Calculated properties

At the scalar-relativistic r²SCAN level, an isolated neutral Xe–Tl atom pair (lowest electronic state found, relative to the separate atoms) (remark: not checked against measurements; lacks spin-orbit coupling, which matters here) shows an interaction energy (1.2 Å apart) of 163.2 eV, an interaction energy (1.3 Å apart) of 109.8 eV, an interaction energy (1.4 Å apart) of 75.20 eV, an interaction energy (1.5 Å apart) of 52.29 eV, an interaction energy (1.6 Å apart) of 36.77 eV and an interaction energy (1.8 Å apart) of 18.63 eV.

At the PBEsol level, wz-AlN with a cation-site Sc concentration of 33.3% ((0001) film at +2% biaxial strain, one quasi-random Al32Sc16N48 cell) (remark: not checked against measurements) shows a longitudinal sound speed along c at open circuit of 8.17 km/s.

At the r²SCAN+rVV10 level, a surface O atom (bonded to Si, and to Si of the adsorbate; 0.3 Å below the adsorbate-free surface's top heavy atom) beside the adsorbed product of the step O-SiMe3* + H2O2 → O-SiMe2(OMe)* + H2O (earlier: SiMe3(NMe2) binds at O-H and loses NMe2 as HNMe2) on α-cristobalite SiO2(101) with 4.9 single silanols per nm² (coverage 0.61 per nm²) (remark: the product may have lower forms) shows a bond length O-Si of 1.60 Å and a bond length O-Si (to the adsorbate) of 1.63 Å.

At the r2SCAN level, V_Pt at the (111) ISF in Pt in Fm-3m shows a relaxation volume (far from the fault) of -6.8 Å³.

According to ωB97M-V//r²SCAN+rVV10 with a CCSD(T) cluster correction, the reaction Cl* + H* → HCl(g) (recombinative desorption) at the two atoms of one dimer (Si-Cl and Si-H) on otherwise hydrogen-terminated silicon (001)-(2×1) with one germanium atom just below the adsorption site (2.36 nm² cell) (remark: not checked against measurements) has a reaction energy (to the separated products) of 3.04 eV.

According to harmonic transition-state theory on rev-vdW-DF2, the surface reaction SiCl* + H* → HCl* + Si* on the Mo(111) surface (remark: this method missed its lab check on barriers; probably too high; only an estimate, as no saddle converged; a reactant or product has no intact minimum) has a log10 of the forward rate constant in s⁻¹ (200 °C, per site at unit coverages) of -0.1, a log10 of the forward rate constant in s⁻¹ (300 °C, per site at unit coverages) of 2.4 and a log10 of the forward rate constant in s⁻¹ (400 °C, per site at unit coverages) of 4.2.

At the r²SCAN+rVV10//rev-vdW-DF2 level, the reaction cod* + O* → cyclo[CCH2CH2CHCHCH2CH2CH]* + OH* on Ru(0001) (cod: 1,5-cyclooctadiene) (remark: not checked against measurements) shows a reaction energy (each species adsorbed separately) of 0.33 eV.

At the B3LYP-D4/C-PCM level, the intermediate species in Si–O bond rupture via F⁻ attack on Si(OH)3-OSiH3 (a molecular model of SiO2) in aqueous medium (6 further explicit waters, etchant at 1 mol/L, associative path; at this point: adduct) shows a Si-O distance (bond to the leaving group) of 1.776 Å, a Si-F distance (new bond) of 1.725 Å and an angle between the new bond and the bond to the leaving group of 178 degrees.